* unsupported 8-cation-layer ZrO2 (001) slab cleaved from the monoclinic P21/c phase, 2 H2O(ads) per side per cell, cell area 27 Å²: r2SCAN+rVV10 (remark: not checked against measurements; sensitive to the arrangement of H; the k-mesh can miss a band edge) electron affinity (from the bulk band edge, mean of both faces) 2.25 eV
* TiN [Fm-3m], freestanding 2.99-nm-thick (110)-oriented thin film, 20-atomic-layer-thick film: RPBE on rescaled r2SCAN geometries (remark: this method missed its lab check on elements' work functions) work function 2.95 eV
* O_i point defect near the interface of a-HfO2 on a-InGaZn4O7, inside the amorphous HfO2 film, 4.3 Å off interface 1, +2 state bonded to 2 hafnium and 1 oxygen, -2 state bonded to 3 hafnium: DFT-HSE06 (remark: one site in one model; the glass itself may hold the carrier; not converged with the cell's size; this method missed its lab check; includes rebonding) mass-weighted displacement ΔQ between the charge states (0/-2) 20.3 amu^½ Å
* H–Si(111) (one Si–H bond per surface Si), band of the rock of CH3 bonded to N (mixed with the rock of CH3 bonded to C; the lower in wavenumber of 2 such; 6 modes per cell) at the reacting site after the step Si-H* + Hf(NEtMe)4 → Si-Hf(NEtMe)3* + HNEtMe, cell area 1.2 nm²: DFT-PBEsol (remark: not checked against measurements; the product may have lower forms; rough, from few k-points) infrared intensity (per cell, summed over both in-plane directions) 2.5 km/mol
* amorphous oxide with a metal composition of In:Ga:Zn = 1:3:2, 36 Ga atoms, undefected host, quenched structure no. 4: HSE06 on r2SCAN geometries (remark: such values missed their lab check; a learned potential made the glass) mean size of the quadrupole coupling C_Q of ⁷¹Ga (over all) 16.8 MHz, mean size of the quadrupole coupling C_Q of ⁷¹Ga (over the 30 bonded to 4 O) 16.2 MHz, mean size of the quadrupole coupling C_Q of ⁷¹Ga (over the 6 bonded to 5 O) 20.0 MHz
* β-Si3N4, silicon-site hafnium paired with antisite silicon on the nitrogen sublattice (HfSi–SiN), charge +4, Cs symmetry, local vibrational mode: the 3rd highest of 4 found about its light atoms, mostly of atoms other than the defect's Si, in a phonon gap: DFT-r2SCAN (remark: its lab check passed, but had no case like this; further local modes may be missing; may lie within the host's longitudinal optical band) harmonic wavenumber 773 cm-1
* bixbyite In2O3 [Ia-3], vacancy on O's site, charge +2, no free-carrier scattering: r2SCAN + T-matrix and Boltzmann transport (remark: this method missed its lab check on dopants that give free carriers; the defect's scattering is probably a little low; the change in the bonds probably reaches beyond the atoms calculated; a lower structure may have been missed; this charge state may not be the stable one) lattice thermal conductivity at 300 K (1e17 defects/cm³) 13.4 W/(m K), lattice thermal conductivity at 300 K (1e18 defects/cm³) 13.4 W/(m K), lattice thermal conductivity at 300 K (1e19 defects/cm³) 13.2 W/(m K), lattice thermal conductivity at 300 K (1e20 defects/cm³) 11.6 W/(m K), lattice thermal conductivity at 300 K (1e21 defects/cm³) 7.19 W/(m K)
* gas-phase dissociative electron attachment e⁻ + SnMe2I2 → SnMeI2 + CH3⁻: B2GP-PLYP-D3(BJ)//ωB97X-D3(BJ) (remark: not checked against measurements) thermochemical threshold energy at 0 K 2.76 eV
* zinc blende GaN with Ca on 12.5% of the cation sites and Si on 12.5% of the cation sites, stress-free, one quasi-random Ga36Ca6Si6N48 cell: r2SCAN+rVV10 (remark: the same calculation in HSE06 missed its lab check) computed band gap (counting any defect levels) 1.77 eV
* aqueous Si-O scission with HF as the etching species (Si(OSiH3)F2-OSiH3 cluster for SiO2), 6 additional explicit waters, etchant concentration 1 mol/L, associative mechanism, alternative to the lowest-energy path located: r2SCAN-D4/SMD//B3LYP-D4 (remark: this method missed its lab check) Gibbs energy barrier at 25 °C (largest rise from the reactants or any minimum reached first) 46.6 kJ/mol
* perovskite SrTiO3 with 1 Zr for Ti in 4 formula units, (001) film at +1% biaxial strain, space group P1: HSE06 on r2SCAN+rVV10 geometries (remark: not checked against measurements; for one orientation of the dopants) computed band gap 4.08 eV
* MgCuSn [F-43m], r2SCAN-relaxed structure: HSE06 + Boltzmann transport with a constant relaxation time (remark: the same calculation in r2SCAN missed its lab check on Hall coefficients for a constant mean free path) ordinary weak-field Hall coefficient at 295 K (negative if electron-like) 1.69 ×10⁻¹⁰ m³/C
* polar orthorhombic (space group No. 29) ZrO2 co-substituted with Y (6.25% of cation sites) and Sc (6.25% of cation sites) plus compensating O-site vacancies (3.12% of O sites), σ = 0, single SQS configuration, Zr28Y2Sc2O62: DFT (LDA) (remark: not checked against measurements; a more distorted form of the stress-free polar phase is lower) Hill bulk modulus 217 GPa, Hill shear modulus 87 GPa
* α-cristobalite SiO2(101) slab with single (Q3) silanols at a coverage of 4.9 nm⁻², Hf atom (in C6H18HfN3OZn; bonded to O and 3 N) of the adsorbed product of the step Zn-O-H* + Hf(NMe2)4 → Zn-O-Hf(NMe2)3* + HNMe2 (earlier: ZnMe2 binds at O-H and loses Me as CH4, then H2O replaces the grafted group's Me with OH, releasing CH4), adsorbed at an areal density of 0.61/nm²: HSE06 ΔSCF on r2SCAN+rVV10 geometries (remark: not checked against measurements; the product may have lower forms; less sure for a transition metal in a compound) core-level Hf 4f7/2 binding-energy shift (relative to Hf bonded to 4 N in gaseous Hf(NMe2)4) 0.87 eV
* adsorbed CHCHCHCHCH on Ni–Si-terminated NiSi(010) (lattice constants ordered b < a < c): rev-vdW-DF2 (remark: the surface itself rearranges) net Bader charge on the adsorbate -2.16 e, work function change on adsorption (one adsorbate per 1.16 nm²) -0.59 eV, highest harmonic wavenumber of the adsorbate 3059 cm-1
* reaction Mo(C6H6)(CO)3(g) + 3 N2O(g) → Mo(s) + C6H6(g) + 3 CO2(g) + 3 N2(g): RPBE//rev-vdW-DF2 (remark: this method missed its lab check, putting depositions too far uphill) electronic reaction energy -8.48 eV, reaction free energy with each gas at 1 bar (200 °C) -10.49 eV, reaction free energy with each gas at 1 bar (300 °C) -10.88 eV, reaction free energy with each gas at 1 bar (400 °C) -11.27 eV
* Cl⁻ formation from gaseous ScFCl2 by electron-induced ion-pair dissociation, leaving ScFCl⁺: PBE0-D3(BJ)//ωB97X-D3(BJ) (remark: not checked against measurements) thermochemical threshold energy at 0 K 8.71 eV
* gas-phase dissociation Ni(MeCp)(allyl) → Ni(MeCp) + allyl: PBE0-D3(BJ)//ωB97X-D3(BJ) (remark: not checked against measurements) bond dissociation energy at 0 K 2.97 eV
* ZnO [P63mc], (0001) lamella of four cubic-stacked layers, for the two interfaces together: PBEsol on r2SCAN geometries (remark: not checked against measurements) fault energy 107 mJ/m²
* the aqueous cleavage of the Si-O bond of Si(CH3)-O at a corner of the cage Si4O6, whose other corners bear H (a cluster model of a low-k organosilicate) by HF2⁻, 3 further explicit waters, etchant at 1 mol/L, associative path: ωB97M-V/SMD//B3LYP-D4 (remark: this method missed its lab check) Gibbs energy barrier at 25 °C (largest rise from the reactants or any minimum reached first) 45.2 kJ/mol, log10 of the Eyring rate per bond in s⁻¹ (25 °C, 1 mol/L of etchant) 4.9, log10 of the second-order Eyring rate constant per bond in L mol⁻¹ s⁻¹ (25 °C, dilute limit) 4.9
* Os [P63/mmc], H at a vacancy trap site, vacancies in thermal equilibrium, H2 partial pressure of 1 bar, neglecting compound formation: r2SCAN+rVV10 on rescaled r2SCAN geometries (remark: not checked against measurements) log10 of the solubility in H atoms per host atom (100 °C) -49.4, log10 of the solubility in H atoms per host atom (400 °C) -28.8, log10 of the solubility in H atoms per host atom (800 °C) -19.2
* aqueous complexation reaction [Ce(H2O)8]³⁺ + HO2⁻ = [Ce(HO2)(H2O)6]²⁺ + 2 H2O, ligand, in any protonation state: peroxide: ωB97M-V/C-PCM//B3LYP-D4 with no outer waters (remark: the same calculation in ωB97M-V/SMD missed its lab check) log10 of the binding constant at 25 °C 22.5
* gas-phase dissociative electron attachment e⁻ + Hf(NMe2)(OMe) → Hf(OMe) + NMe2⁻: ωB97M-V//ωB97X-D3(BJ) (remark: not checked against measurements) thermochemical threshold energy at 0 K 3.35 eV
* wurtzite AlN co-doped with Mg (25% of cation sites) and Ta (12.5% of cation sites), (0001)-oriented film at -2% biaxial strain, single Al30Mg12Ta6N48 special quasirandom structure: DFT-r2SCAN (remark: not checked against measurements) longitudinal sound speed along c at open circuit 8.33 km/s
* gas-phase dissociation GaMe2Cl → GaMeCl + CH3: CCSD(T)//ωB97X-D3(BJ) (remark: not checked against measurements) bond dissociation energy at 0 K 3.23 eV
* AlCl3 adsorbate on the Al termination of θ-CuAl2(001) with an existing copper adlayer of 21.9 atoms nm⁻², surface cell area 1.46 nm²: rev-vdW-DF2 (remark: this method missed its lab check on clean surfaces; the surface itself rearranges; the layer rearranges into a lower form than its reference; an adsorbed state may be short-lived; the layer has a lower arrangement that the search missed; the layer is metastable) adsorption energy (negative if bound) -2.57 eV, change in adsorption energy from the clean surface (positive if weaker) -0.74 eV
* SiMe2(NMe2)2 adsorbed on bare CoSi2(111), ending in a Si-Co-Si trilayer, molecular adsorption, coverage 0.91 nm⁻²: r2SCAN+rVV10 deformation energy of the surface 0.17 eV, deformation energy of the adsorbate 1.03 eV, interaction energy of the deformed adsorbate and surface -2.48 eV, nonlocal dispersion term of the adsorption energy -0.82 eV
* Rh [Fm-3m], Ti on Rh's site next to a vacancy of Rh, in the lowest form on its migration path: DFT-PBEsol (remark: a rival form or path lies close; this method missed its lab check) relaxation volume -3.7 Å³
* amorphous oxide with a metal composition of In:Ga:Zn = 3:1:1, In atom (bonded to 5 O; 2.87 Å from the defect) at an O vacancy holding one H (charge +1; as H on metal; the missing O was bonded to 3 In and 1 Ga; nearest metals Ga at 2.0 Å, In at 2.3 Å, In at 2.4 Å, In at 2.5 Å and In at 2.9 Å): HSE06 on r2SCAN geometries (remark: such values missed their lab check, which had only other elements; a learned potential made the glass) quadrupole coupling C_Q of ¹¹⁵In 199 MHz
* the Σ17 (223)[1-10] symmetric tilt grain boundary in fcc Cu: RPBE (remark: not checked against measurements; may depend on the cell's size) work of separation 1.93 J/m²
* reaction 2 Ni(Me-amd)2(g) + 1/2 Si2H6(g) → Ni2Si(s) + 4 CH3NC(CH3)NCH2(g) + 7/2 H2(g), Me-amd: N,N'-dimethylacetamidinate: RPBE//rev-vdW-DF2 (remark: this method missed its lab check, putting depositions too far uphill) electronic reaction energy 1.34 eV, reaction free energy with each gas at 1 bar (200 °C) -2.61 eV, reaction free energy with each gas at 1 bar (300 °C) -3.29 eV, reaction free energy with each gas at 1 bar (400 °C) -3.98 eV
* gas-phase silylation Ni(CH2CHCH2)Cp + Si2H6 → Ni(SiH3)Cp + SiH3CH2CHCH2: r2SCAN-D4//ωB97X-D3(BJ) (remark: not checked against measurements; the saddle lies below the separated products) activation enthalpy at 298 K (from separated reactants, triplet path) 89.3 kJ/mol